According to LAK, neutral antisite silicon on the carbon sublattice (Si(C)) in CSi₅ (space group P6̄m2) (36-atom cell) has a density of states within about 0.4 eV of the Fermi level of 0.049 states/eV per atom.

According to BLYP, Ir-site Bi (site 1 of 2) in orthorhombic WIr3O8 (space group Immm) (1-in-6 replacement) has a density of states within about 0.4 eV of the Fermi level of 0.437 states/eV per atom.

At the DFT-r2SCAN level, a neutral missing silver atom (v(Ag)) in AgAl₂Cu (space group Pmmm) (32-atom cell) shows a density of states within about 0.4 eV of the Fermi level of 0.287 states/eV per atom.

At the DFT-PBEsol level, hcp Pd(101̄0) (space group P6₃/mmc) (14.1 Å film) shows a density of states within about 0.4 eV of the Fermi level of 1.872 states/eV per atom.